DFT-LDA gives Mg4NiCu (I422) (remark: doubtful) a N(E) within ~0.2 eV of E<sub>F</sub> of 0.494 states/eV per atom. r2SCAN meta-GGA predicts that ScPdGa<sub>5</sub> (No. 123) has a N(E) within ~0.2 eV of E<sub>F</sub> of 0.312 states/eV per atom. vdW-DF-cx predicts that TaNbAu8 (Cmmm) has a N(E) within ~0.2 eV of E<sub>F</sub> of 0.462 states/eV per atom. r2SCAN+rVV10 predicts that CuZn<sub>2</sub>Ge (No. 194) has a N(E) within ~0.2 eV of E<sub>F</sub> of 0.311 states/eV per atom. DFT-LDA predicts that HgScAu<sub>2</sub>Si<sub>2</sub> (No. 187) has a N(E) within ~0.2 eV of E<sub>F</sub> of 0.312 states/eV per atom. r2SCAN+rVV10 gives B2 VRu (No. 221) ((110) in-plane biaxial strain of +1.5%) a N(E) within ~0.2 eV of E<sub>F</sub> of 1.566 states/eV per atom, an average Fermi velocity of 3.085 10⁵ m/s, an E<sub>strained</sub> − E<sub>unstrained</sub> of 6.810 meV atom⁻¹ and a ⟨σ<sub>∥</sub>⟩ (tension positive) of 5.620 GPa. DFT (PBEsol) predicts that TiPdGe (P-62m) (-1% uniaxial strain along [11-20]) has a N(E) within ~0.2 eV of E<sub>F</sub> of 0.564 states/eV per atom, an E<sub>strained</sub> − E<sub>unstrained</sub> of 0.855 meV atom⁻¹ and a uniaxial stress σ (positive in tension) of -1.621 GPa. r2SCAN+rVV10 predicts that ScRuNiGa (F-43m) (on the lattice of ScRuNiAl) has a N(E) within ~0.2 eV of E<sub>F</sub> of 0.254 states/eV per atom, an average Fermi velocity of 3.915 10⁵ m/s and a highest spin moment of any atom of 0.000 Bohr magnetons. r2SCAN meta-GGA predicts that SrNi3Si2 (P6/mmm) has a N(E) within ~0.2 eV of E<sub>F</sub> of 0.637 states/eV per atom, a direction-averaged ω<sub>p</sub> of 5.114 eV, a free-carrier plasma energy in the ab plane of 4.085 eV, a c-axis Drude plasma frequency of 6.714 eV, a product of resistivity and electron mean free path, averaged over directions of 10.05 10⁻¹⁶ Ω m² and a basal-plane ρλ of 12.42 10⁻¹⁶ Ω m². DFT (PBEsol) predicts that In<sub>5</sub>Zn (No. 65) has a N(E) within ~0.2 eV of E<sub>F</sub> of 0.443 states/eV per atom, a direction-averaged ω<sub>p</sub> of 10.23 eV and a product of resistivity and electron mean free path, averaged over directions of 6.977 10⁻¹⁶ Ω m². HSE06 hybrid DFT gives BaAuSn (No. 194) ((11-20)-plane biaxial strain: +1.5%, cell clamped out of plane) a N(E) within ~0.2 eV of E<sub>F</sub> of 0.825 states/eV per atom, an E<sub>strained</sub> − E<sub>unstrained</sub> of 3.745 meV atom⁻¹ and a ⟨σ<sub>∥</sub>⟩ (tension positive) of 1.207 GPa. DFT-LDA gives V2B3 (Cmcm) (+3% uniaxial strain along [100]) a N(E) within ~0.2 eV of E<sub>F</sub> of 0.418 states/eV per atom. DFT-LDA gives V<sub>2</sub>PdN (No. 194) (lattice fixed to that of Ti<sub>2</sub>PdN) a N(E) within ~0.2 eV of E<sub>F</sub> of 0.738 states/eV per atom. DFT (PBEsol) gives Tl<sub>2</sub>PBi (No. 122) a N(E) within ~0.2 eV of E<sub>F</sub> of 0.139 states/eV per atom, a G<sub>Hill</sub> of 13.83 GPa, an aggregate Young's modulus Y (VRH) of 37.24 GPa, an elastic constant C<sub>11</sub> of 52.40 GPa, an elastic constant C<sub>12</sub> of 34.82 GPa and an elastic constant C<sub>13</sub> of 34.15 GPa. r2SCAN+SOC predicts that MoSi2-type Zr2Pd (I4/mmm) (+3% shear strain between [110] and [001]) has a N(E) within ~0.2 eV of E<sub>F</sub> of 0.642 states/eV per atom, an average Fermi velocity of 4.494 10⁵ m/s, an E<sub>strained</sub> − E<sub>unstrained</sub> of 3.379 meV atom⁻¹ and a shear stress of 1.835 GPa. vdW-DF2 gives SrPtAs (No. 187) a N(E) within ~0.2 eV of E<sub>F</sub> of 0.592 states/eV per atom, an average Fermi velocity of 4.766 10⁵ m/s, a direction-averaged ω<sub>p</sub> of 4.171 eV, a free-carrier plasma energy in the ab plane of 4.840 eV, a c-axis Drude plasma frequency of 2.314 eV and a product of resistivity and electron mean free path, averaged over directions of 16.44 10⁻¹⁶ Ω m².